formula & case & theory & remark & initial-state O 1s binding energy relative to the average for oxygen in the defect-free film [eV] & defect-induced initial-state shift in the O 1s binding energy of the same atom [eV] \\
\hline
amorphous InGaZnO4 (cooled at 3 K/ps) & O atom (bonded to 1 In, 1 Ga and 1 Zn; 1.74 Å from the defect) at interstitial H (charge -1; as a hydroxyl; nearest metals Ga at 2.4 Å, Zn at 2.5 Å, Zn at 2.6 Å, In at 2.7 Å and In at 2.8 Å) & DFT-r2SCAN & not checked against measurements; a learned potential made the glass; metals trap two of the electrons, and in HSE06 such forms are almost never as stable as charge +1; includes a lasting rearrangement of the glass; without the cell's charged background, about 0.2 eV higher per unit of positive charge; with the core hole its sign may differ & -0.13 & 0.23 \\
amorphous indium gallium zinc oxide with an atomic ratio of In:Ga:Zn = 4:2:3 & O atom (bonded to 4 In; 3.18 Å from the defect) at an O vacancy (charge 0; the missing O was bonded to 2 In, 1 Ga and 1 Zn; nearest metals In at 1.7 Å, Zn at 1.9 Å, In at 2.5 Å, Ga at 2.6 Å and Zn at 3.5 Å) & DFT-r2SCAN & not checked against measurements; a learned potential made the glass; it may ionize in a larger cell; with the core hole its sign may differ & 0.30 & -0.05 \\